Simulation summary

- Si(111), with one H on each top Si atom, etch step (*Si)GeH2Cl + HCl(g) → *SiH + GeH2Cl2(g) (HCl breaking the last Ge-Si back bond), 1.15 nm² cell: transition-state theory on r²SCAN+rVV10 (remark: this method missed its lab check on barriers) log₁₀ of the barrier-crossing rate (s⁻¹ per free site) from the gas phase at 25 °C and 1 Torr -23.5, log₁₀ of the barrier-crossing rate (s⁻¹ per free site) from the gas phase at 250 °C and 1 Torr -12.3, log₁₀ of the barrier-crossing rate (s⁻¹ per free site) from the gas phase at 600 °C and 1 Torr -6.2, log₁₀ of the surface reaction rate constant k (s⁻¹) from the adsorbed state at 25 °C -18.0, log₁₀ of the surface reaction rate constant k (s⁻¹) from the adsorbed state at 250 °C -5.2